Calculated properties

1. amorphous InGaZnO4, O atom (bonded to 1 Ga and 3 Zn; 2.54 Å from the defect) at an O vacancy (charge +2; the missing O was bonded to 2 In and 1 Zn; nearest metals Zn at 2.0 Å, In at 2.1 Å, In at 2.3 Å, Zn at 2.7 Å and Zn at 3.1 Å): DFT (r2SCAN) (remark: such values missed their lab check; a learned potential made the glass) quadrupole coupling C_Q of ¹⁷O -1.91 MHz, field-gradient asymmetry η 0.70
2. a-Si₃N₄ with 4.3 NH₂/nm² and 4.3 NH/nm², reaction Mo(CO)6 → MoC6O6(NH2)* (in which the surface's Si-N bond parts, with what it took from the surface in brackets) at a full inhibitor layer of methanesulfonic acid (bound by MeSO3H + NH2* → CH3SO3* + NH3; 3.4 per nm²), less one molecule per cell,, 1.16 nm² slab cell, gas phase at 10 Pa: transition-state theory on HSE06-D3(BJ)//r²SCAN+rVV10 (remark: not checked against measurements; its edge-sharing tetrahedra may be unusually reactive; one patch of a glass that a learned potential made; the slab has a lower form; with estimated vibrations) log10 of the rate constant of the reaction from the adsorbed state in s⁻¹ (250 °C) -7.5
3. free-standing α-Al₂O₃(10-10) thin film (corundum, R-3c, 12 cation layers), hkl in the 4.8 × 4.8 × 13.0 Å cell setting, 2 NH₃/62 Å² adsorbed on each face: r²SCAN on r²SCAN+rVV10 geometries (remark: not checked against measurements) surface energy (mean of both faces, relative to the crystal and free NH3 at 0 K) 1.5 J/m², energy relative to the bulk α (corundum, R-3c) phase and free NH3 at 0 K 234.3 meV per cation, energy change from the bare film (per NH3 taken up, negative if favorable) -1.800 eV
4. gaseous MoCl3(OtBu)⁺, doublet, cation of: (tert-butoxo)trichloromolybdenum: ωB97X-D3(BJ) highest Hirshfeld spin population on one Cl atom 0.10, Hirshfeld spin population on the tert-butoxo ligand 0.03
5. densified amorphous SiO2, one N2 molecule, at one cell's lowest site, centred 2.56 Å from the nearest atom of the undisturbed glass, closest contact N to O 2.74 Å, at rest: r²SCAN+rVV10 (remark: the glass is a bond-switching model) Bader charge of the molecule -0.02 e, bond length in the molecule 1.112 Å, largest displacement of an atom of the glass 0.23 Å, strain energy of the glass 0.08 eV
6. pre-reaction complex for the gas-phase reaction C₆H₅NH₂ + Si(O)(OSiH₃)₂ → Si(OH)(OSiH₃)₂(NHC₆H₅), singlet; second reactant: a molecular model of a silanone, which is an Si=O; surface modeled: silica: ωB97X-D3(BJ) entropy at 298 K and 1 bar relative to the separated reactants -186.3 J/(mol K), total Hirshfeld charge on the first reactant's atoms 0.45 e
7. the aqueous reaction HF + GeH(OH)3 → H2 + GeF(OH)3, undissociated molecules at 1 mol/L in pure water, no explicit solvent: DLPNO-CCSD(T)/CBS//B3LYP-D4 plus ωB97M-V/SMD solvation (remark: checked against only a few measurements; the continuum hydrates HF too weakly) Gibbs energy of reaction at 25 °C -32.6 kJ/mol
8. adsorbed AlH₂(acac) on the mixed Al/Co-terminated CoAl(110) surface, acac: acetylacetonate: rev-vdW-DF2 (remark: some starts fell apart, so it may be short-lived) shortest bond from adsorbate Al to surface Co 2.35 Å, shortest bond from adsorbate Al to surface Al 2.83 Å, shortest bond from adsorbate H to surface Co 1.53 Å, longest C-C bond length within the adsorbate 1.49 Å, Al-O bond length within the adsorbate 1.83 Å, C-O bond length within the adsorbate 1.30 Å